Computed values

a-HfO2 with an OH site density of 6.7 sites/nm², reaction [CH3S]* + HfCl4 → Cl* + [CH3S]HfCl3 at a full inhibitor layer of methanethiol (bound by MeSH + OH* → CH3S* + H2O; 3.3 per nm²), less one molecule per cell,, 10 Pa gas pressure, 1.19 nm² cell by transition-state theory on rev-vdW-DF2//r2SCAN+rVV10 (remark: not checked against measurements; from a constrained structure, not a true saddle; one patch of a glass that a learned potential made; the true top may be higher; with estimated vibrations) => log10(k/s⁻¹) from the adsorbed state at 250 °C 6.7, log10 of the reactive sticking coefficient at 250 °C -0.3